According to HSE06-D3(BJ)//r²SCAN+rVV10, the reaction O-H* + MoCl5 → O-MoCl4* + HCl at a full inhibitor layer of butyl(dimethylamino)dimethylsilane (bound by SiMe2(nBu)(NMe2) + H* → SiC6H15* + C2H7N; 2.1 per nm²), less one molecule per cell, on amorphous SiO2 with 4.1 OH per nm² (1.45 nm² cell) (remark: not checked against measurements; one patch of a glass that a learned potential made; the slab has a lower form) has a transition-state energy (relative to the separated reactants) of -0.08 eV, an activation barrier (from the adsorbed state) of 0.79 eV, a shift of the transition-state energy by the inhibitor (inhibited less uninhibited surface, each at its best site) of 0.43 eV, a reaction energy (from the separated reactants to the adsorbed products) of -0.81 eV and a reaction energy (from the separated reactants to the separated products) of -0.45 eV.